DFT results

Compound & Space group & Theory & ε′(633 nm) & Optical dielectric constant (imaginary part, 633 nm) \\
\hline
SrRuZn3 & C2/m & r2SCAN & 0.93 & 16 \\
Y4Pd6Pt7 & Im-3m & r2SCAN & 0.78 & 29 \\